DFT results

3C-SiC (space group F-43m), Sr on Si's site, charge +2, 2 unpaired electrons, no free-carrier scattering, 1e20 defects/cm³
functional: PBEsol (partly with r2SCAN force constants) + T-matrix and Boltzmann transport
remark: the same calculation in r2SCAN missed its lab check on dopants that give free carriers; the defect's scattering is probably a little low; leaves out scattering by the defect's spin or reorientation; may not be converged in the phonon mesh; from a small supercell, whose images affect the defect strongly
phonon thermal conductivity k_ph at room temperature for a Casimir length of 20 nm: 27.4 W/(m K)
phonon thermal conductivity k_ph at room temperature for a Casimir length of 100 nm: 56.7 W/(m K)
phonon thermal conductivity k_ph at room temperature for a Casimir length of 1000 nm: 85.3 W/(m K)